{"formula": "GaN, layered hexagonal, buckling suppressed by constraint, cation-site dopants Ca (16.7%) and Hf (16.7%)", "case": "Ga32Ca8Hf8N48 SQS supercell, one configuration, coherent with wurtzite (0001) at -2% biaxial strain", "xc": "r2SCAN+rVV10", "mean qB(Ga) [e]": 1.62, "mean qB(Ca) [e]": 1.42, "mean qB(Hf) [e]": 2.36, "mean qB(N) [e]": -1.71}
{"formula": "zb-GaN:Sr,Ge with Sr on 4.17% and Ge on 4.17% of cation sites", "case": "0 GPa, Ga44Sr2Ge2N48 quasirandom supercell, single configuration", "xc": "r2SCAN+rVV10", "mean qB(Ga) [e]": 1.65, "mean qB(Ge) [e]": 2.04, "mean qB(Sr) [e]": 1.41, "mean qB(N) [e]": -1.65}